First-principles data

crystal, theory, remark, reaction energy with each species adsorbed separately [eV]
HF* dissociation to F* and H* on the Ru(0001) surface, rev-vdW-DF2, not checked against measurements, -0.79